Calculated properties

r2SCAN gives Ba2Pt3CuGa4 intermetallic (P-4m2) a Ba 5p orbital occupancy per atom of 5.9, an occupied Ba 5p band center relative to the Fermi level of -13.29 eV, a Pt 5d orbital occupancy per atom of 9.1, an occupied Pt 5d band center relative to the Fermi level of -3.32 eV, a Cu 3d orbital occupancy per atom of 9.7 and an occupied Cu 3d band center relative to the Fermi level of -3.10 eV. r2SCAN+rVV10 gives MgSiS3 (P2_1/m) an effective mass of electrons in the layer plane of 0.33 m₀, an electron density-of-states effective mass of 2.2 m₀, a conduction-band effective DOS at room temperature of 8.3e+19 per cm³, a gap to the next-higher conduction band of 0.10 eV, a valence-band hole effective mass of 1.3 m₀ and an in-plane hole effective mass of 0.87 m₀. HSE06 predicts that RbCoIrCl6 (rubidium cobalt iridium chloride) (C2) has a theoretical minimum vertical gap between the valence and conduction bands of 3.56 eV and a bandgap calculated with spin–orbit coupling (SOC) of 3.32 eV. HSE06 gives C12H12BrIO2 (P-1) a theoretical band-gap energy of 4.42 eV. HSE06 predicts that NH4MnCl3 (P2_1/c) has a theoretical minimum vertical gap between the valence and conduction bands of 5.36 eV. r2SCAN predicts that A15 Nb3Os (Pm-3n) has a formation energy from the elements of -0.31 eV/atom. r2SCAN+rVV10 predicts that Ag5UCl12 (silver uranium chloride) (P-1) has a transport spin polarisation of -81 %. r2SCAN gives PaCoPN (P4/nmm) a magnetic moment per atom of 0.16 Bohr magnetons per atom. r2SCAN+rVV10 predicts that C13H22SSi2 (P-1) has a mean energy of the filled sulfur 3p states measured from the valence band edge of -3.31 eV. r2SCAN gives Sr2Pd3Si5 (Ibam) a R at λ = 450 nm of 41 %, a R at λ = 550 nm of 49 %, a R at λ = 633 nm of 55 % and a R at λ = 650 nm of 56 %. r2SCAN gives BaSrMg2Sn2 (P-3m1) a closest Mg–Sn contact distance of 2.90 angstrom, a closest Sr–Mg contact distance of 3.44 angstrom and a closest Ba–Sn contact distance of 3.75 angstrom. r2SCAN predicts that LaCo2Ga2 intermetallic (P4/nmm) has a magnetic moment per atom of 0.00 Bohr magnetons per atom. r2SCAN+rVV10 gives Rb3KIn2Br6 (rubidium potassium indium bromide) (C2/m) a formation energy from the elements of -1.54 eV/atom. r2SCAN+rVV10 predicts that C11H6ClO3P (P-1) has an effective mass of holes at 23° to the ac-plane normal of 5.1 m₀ and a hole effective mass along the a axis of 15 m₀. r2SCAN+rVV10 gives K3BiAs6Se12 (P-3) a Bader partial charge averaged over K sites of 0.83 e, a Bader partial charge averaged over Bi sites of 1.12 e, a Bader partial charge averaged over As sites of 0.51 e and a Bader partial charge averaged over Se sites of -0.56 e. r2SCAN predicts that Ni12Ga3Al intermetallic (P4/mmm) has a Bader partial charge averaged over Ni sites of -0.29 e, a Bader partial charge averaged over Ga sites of 0.46 e and a Bader partial charge averaged over Al sites of 2.05 e.